Te2AsPI2 (space group Pm) by PET-OMat-S+D3(BJ) (machine-learned potential) → maximum zone-centre phonon frequency ω<sub>max</sub> of the modelled cell 285.9 1/cm, ΔH<sub>mix</sub> relative to TeAsI (P3m1) and TePI (P3m1) -0.177 meV/atom
In4Sn4BiSb3 (space group P-43m) by HSE → maximum zone-centre phonon frequency ω<sub>max</sub> of the modelled cell 106.8 1/cm
monoclinic As1 Au1 O4 (space group C2/c) by GGA-PBEsol (remark: doubtful: it relaxed to a cell whose proportions differ from the given one's by over 8%) → maximum zone-centre phonon frequency ω<sub>max</sub> of the modelled cell 831.0 1/cm
monoclinic ordered CaTiSn<sub>0.5</sub>Si<sub>0.5</sub>O<sub>5</sub> (space group C2) by HSE → maximum zone-centre phonon frequency ω<sub>max</sub> of the modelled cell 942.2 1/cm
Hf2Pt2ZnHg (space group P-1) by MACE-MPA-0 (machine-learned potential) → maximum zone-centre phonon frequency ω<sub>max</sub> of the modelled cell 201.4 1/cm
monoclinic ordered Cd<sub>0.5</sub>Zn<sub>0.5</sub>Te (space group Cm) by r²SCAN → maximum zone-centre phonon frequency ω<sub>max</sub> of the modelled cell 174.2 1/cm
orthorhombic Ba6 S3 Se5 Zr1 (space group Fmm2) by r²SCAN → maximum zone-centre phonon frequency ω<sub>max</sub> of the modelled cell 256.7 1/cm, ΔH<sub>mix</sub> relative to Ba<sub>6</sub>ZrS<sub>8</sub> (Fm-3m) and Ba<sub>6</sub>ZrSe<sub>8</sub> (Fm-3m) 9.166 meV/atom
orthorhombic Co3 Hf2 In3 Zn3 Zr1 (space group Imm2) by r²SCAN → maximum zone-centre phonon frequency ω<sub>max</sub> of the modelled cell 225.9 1/cm, ΔH<sub>mix</sub> relative to ZrCoZnIn (F-43m) and HfCoZnIn (F-43m) -0.384 meV/atom